Computed values

r2SCAN predicts that Ca2Zn16Al (space group #160) has a resistivity × MFP, worst axis of 23.5 ×10⁻¹⁶ Ω m².
r2SCAN+rVV10 predicts that BaCuTe2Se4 (space group #121) has a resistivity × MFP, worst axis of 126 ×10⁻¹⁶ Ω m².
r2SCAN gives Nb5H4 (space group #87) a resistivity × MFP, worst axis of 20.1 ×10⁻¹⁶ Ω m².
r2SCAN predicts that CaNi2Sn3 (space group #12) has a resistivity × MFP, worst axis of 41.2 ×10⁻¹⁶ Ω m².
r2SCAN predicts that Hf5MnRh4 (space group #123) has a resistivity × MFP, worst axis of 27.1 ×10⁻¹⁶ Ω m².
r2SCAN predicts that Mg14AgGa (space group #38) has a resistivity × MFP, worst axis of 15.7 ×10⁻¹⁶ Ω m².
r2SCAN predicts that Pd15PtZn4 (space group #123) has a resistivity × MFP, worst axis of 10.2 ×10⁻¹⁶ Ω m².
r2SCAN predicts that Sr2Ag6Zn3 (space group #167) has a resistivity × MFP, worst axis of 15.7 ×10⁻¹⁶ Ω m².
r2SCAN gives NbPd9Sb2 (space group P4/mmm) a resistivity × MFP, worst axis of 21.9 ×10⁻¹⁶ Ω m².
r2SCAN gives Y6RhGa2 (space group P-62m) a resistivity × MFP, worst axis of 72.2 ×10⁻¹⁶ Ω m².
r2SCAN predicts that Ca2RhIr3P4 (space group #115) has a resistivity × MFP, worst axis of 90.9 ×10⁻¹⁶ Ω m².
r2SCAN predicts that LiCdZn2F8 (space group #12) has a resistivity × MFP, worst axis of 204 ×10⁻¹⁶ Ω m² and a transport spin polarization Pt of -100 %.
r2SCAN predicts that CeGdPt6 (space group P4/mmm) has a resistivity × MFP, worst axis of 24.4 ×10⁻¹⁶ Ω m².
r2SCAN gives NbCo3B2 (space group #191) a resistivity × MFP, worst axis of 22.3 ×10⁻¹⁶ Ω m².
r2SCAN predicts that La2Rh4AuSb3 (space group #115) has a resistivity × MFP, worst axis of 58.3 ×10⁻¹⁶ Ω m².
r2SCAN gives Sr3Ga5 (space group #63) a resistivity × MFP, worst axis of 72.2 ×10⁻¹⁶ Ω m².
r2SCAN predicts that La4CoGa (space group C2/c) has a resistivity × MFP, worst axis of 36.7 ×10⁻¹⁶ Ω m² and a transport spin polarization Pt of 29 %.
r2SCAN gives Ag4In3 (space group #139) a resistivity × MFP, worst axis of 15.4 ×10⁻¹⁶ Ω m².
r2SCAN predicts that BaMg11Al (space group #12) has a resistivity × MFP, worst axis of 27.0 ×10⁻¹⁶ Ω m².
r2SCAN predicts that Cu2FeAl (space group #123) has a resistivity × MFP, worst axis of 30.8 ×10⁻¹⁶ Ω m².
r2SCAN predicts that lanthanum trialuminide (LaAl3) (space group #63) has a resistivity × MFP, worst axis of 59.6 ×10⁻¹⁶ Ω m².
r2SCAN predicts that Ba6Pt2Ag (space group #146) has a resistivity × MFP, worst axis of 49.3 ×10⁻¹⁶ Ω m².
r2SCAN predicts that Hf3MnAl3Ge2 (space group #189) has a resistivity × MFP, worst axis of 32.1 ×10⁻¹⁶ Ω m².
r2SCAN predicts that La2Pt2In (space group #65) has a resistivity × MFP, worst axis of 23.8 ×10⁻¹⁶ Ω m².